Task: estimate the r²SCAN result for a neutral Mg interstitial in Mg3AuN [Pm-3m] (40-atom cell, from the pure elements) (remark: doubtful).
Answer: formation energy E_f 2.8 eV

Task: estimate the PET-OMAD-S (machine-learned potential) result for a neutral Se vacancy (site 3 of 4) in HgZnSe2 [P1] (32-atom cell, from the pure elements).
Answer: formation energy E_f 1.7 eV

Task: estimate the r2SCAN+rVV10 result for a neutral missing Sn atom in SnGaMgN3 [#9] (36-atom cell, from the pure elements) (remark: doubtful: it includes the strain energy of another functional's geometry).
Answer: formation energy E_f 7.7 eV

Task: estimate the r²SCAN result for a neutral K interstitial in ZnKRbGe [#38] (32-atom cell, from the pure elements).
Answer: formation energy E_f 1.6 eV

Q: What does GGA-PBEsol give for a neutral missing Mg atom (site 2 of 2) in TiTa3Mg4N8 [#166] (32-atom cell, from the pure elements)?
A: The formation energy E_f is 2.3 eV.

Q: What does GGA-PBEsol give for a neutral Mo vacancy (site 1 of 3) in Hf2Ta3Mo3C8 [P1] (32-atom cell, from the pure elements)?
A: The formation energy E_f is 3.2 eV.

Q: What does mBEEF give for a neutral Ni antisite on the Ti site (next to 4 Co, 2 Ni and 5 Si) in NiCoTi2Si2 [#26] (24-atom cell, from the pure elements) (remark: doubtful: it includes the strain energy of another functional's geometry)?
A: The formation energy E_f is 1.8 eV.

Task: estimate the r2SCAN+rVV10 result for a neutral missing Sn atom (4-fold site) in Sn2GeSi3N8 [#160] (28-atom cell, from the pure elements).
Answer: formation energy E_f 7.4 eV

Task: estimate the GGA-PBEsol result for a neutral Co-on-Y antisite in Y3CoAl3Sn2 [P31m] (27-atom cell, from the pure elements).
Answer: formation energy E_f 3.4 eV

Task: estimate the r²SCAN result for a neutral Mo antisite on the Cu site (next to 4 Cu, 4 Mo and 4 Pt) in Cu3Pt2Mo3 [#115] (32-atom cell, from the pure elements).
Answer: formation energy E_f -0.2 eV

Task: estimate the HSE result for a neutral missing Al atom (next to 10 Al and 2 Ti) in Al6Ti [#12] (56-atom cell, Ti-rich) (remark: doubtful: it includes the strain energy of another functional's geometry).
Answer: formation energy E_f 1.3 eV

Task: estimate the optB86b-vdW result for a neutral missing O atom (site 1 of 10) in NbTa3O10 [#1] (28-atom cell, from the pure elements) (remark: doubtful: it includes the strain energy of another functional's geometry).
Answer: formation energy E_f 6.3 eV